DFT results

formula & system & method & remark & result \\
\hline
the gas-phase dissociative ionization e⁻ + Si(CF3)F2 → SiF2 + CF3⁺ + 2 e⁻ & - & B2GP-PLYP-D3(BJ)//ωB97X-D3(BJ) & not checked against measurements & thermochemical reaction threshold ΔE(0 K) 10.47 eV \\
H-covered Si(001)-2×1, with its top three layers of Ge & reaction H* + H* → H2(g) (recombinative desorption) with one atom from each of two neighbouring top atoms that aren't dimerised (GeH-H and GeH-H), slab model with a 2.36 nm² lateral cell & r²SCAN+rVV10 & - & ZPE correction to the barrier -0.15 eV; ZPE(separated products) − ZPE(initial state) -0.13 eV \\
initially clean GaN(10-10) with 4.1 nm⁻² of N replaced, each by 3 Cl & removal of one surface atom as GaCl3(g), periodic surface cell, 0.99 nm² in area & rev-vdW-DF2//r²SCAN+rVV10 & not checked against measurements; a rebuilt layer, which a real surface needn't reach; an upper bound & minimum removal energy over the sites sampled, any ligands coming from the surface 1.65 eV \\
R3m-phase InGaZnO4 doped on the In site at Tl/(Tl + In) = 11.1 at.% (1.4×10²¹ Tl atoms/cm³) & Ga/Zn layer-ordered crystal, periodic neutral dopants, pristine r2SCAN cell, no SOC & TASK on r²SCAN geometries & not checked against measurements & number of free carriers per dopant atom in the host bands 0.00 \\